First-principles data

We ran PBEsol on HSE06 geometries on a nitrogen–vacancy defect pair (N_O–V_O) in hexagonal lanthana (charge 0, spin 1/2, on the O site with 6 La at a mean 2.73 Å and the O site with 4 La at a mean 2.39 Å, about Cs symmetry, nucleus: La with 6 O at 2.36 to 2.85 Å and 1 N at 2.41 Å, 5.49 Å from the atom with the most spin) (remark: the isotropic part lacks core polarization) and found that its A_iso(¹³⁹La) is 13.9 MHz and its ¹³⁹La dipolar hyperfine term A_dip (A∥ = A_iso + 2A_dip) is 0.16 MHz.